Simulation summary

## Ca₂Zn₂SO₃ (space group Pmm2)
WC results
formation energy from the elements: -1.90 eV per atom

## AgPtCu₁₀ (space group I4/mmm)
HSE06 results
electronic DOS in a window of about ±0.4 eV centered on the Fermi energy: 0.216 states/eV per atom
formation energy referenced to the P4/mmm phases of AgCu₅ and PtCu₅: -2.471 meV per atom

## CrAl₈ (space group I4/mmm)
r2SCAN results
cell length a: 8.427 Å
c: 3.950 Å
mass per unit volume: 3.171 g/cm³
⟨dNN⟩: 2.749 Å
shortest interatomic contact: 2.729 Å

## Zn₂GeSi₂O₈ (space group P1̄), V_O× (site 4 of 4), 26-atom cell, from the pure elements
SevenNet-0 (machine-learned potential) results
defect formation enthalpy ΔHf: 3.71 eV

## Si₃C(112̄0) (space group P6̄m2), 5.1 Å film
Tersoff (force field) results
surface formation energy: 1.43 J/m^2

## Sc₃RhCu₂(101̄0) (space group P3̄m1), 11.8 Å film
PBEsol results
electronic DOS in a window of about ±0.2 eV centered on the Fermi energy: 0.753 states/eV per atom

## Rh₅Zn, (101)-oriented film, about 10 Å thick ({331} on the underlying cubic axes), with Pt for the outermost Rh
PBEsol results
⟨dNN⟩: 2.601 Å
out-of-plane distance between the outermost atoms: 9.444 Å
nearest-neighbour distance from a substitution site to the rest of the slab: 2.569 Å

## Hf₃TiO₈ (space group P4̄3m), F_O (3-fold site), 1 in 16
WC results
remark: doubtful: it includes the strain energy of another functional's geometry
energy of substitution: 0.94 eV